1. RuP3 (space group P-1), temperature: 900, doping: 20: a constant relaxation time in r2SCAN with spin-orbit coupling n-type Seebeck coefficient S (CRTA, n = 10²⁰ cm⁻³, T = 900 K) -303 uV/K, S (p-type, 10²⁰ cm⁻³, 900 K, constant τ) 373 uV/K